Q: What does PET-MAD-S 1.6 (machine-learned potential) give for a (001) slab of Ni-Al compound Ni₃Al [Pmmn] (4.3 Å film)?
A: The γ_surf is 2.13 J/m².

Task: estimate the GGA-PBEsol result for a (010) slab of Ti-Nb-Mo compound TiNb₂Mo₃ [Amm2] (6.8 Å film).
Answer: γ_surf 2.72 J/m²

Q: What does HSE12s give for a (112̄0) slab of Co-Pd-Ni compound Co₂Pd₂Ni [R3m] (7.8 Å film) (remark: doubtful: it includes the strain energy of another functional's geometry)?
A: The γ_surf is 1.19 J/m².

Q: What does HSE06 give for a (110) slab of Rh-Ni-Ga compound Rh₂NiGa₃ [P4/mmm] (8.5 Å film) (remark: doubtful: it includes the strain energy of another functional's geometry)?
A: The γ_surf is 1.25 J/m².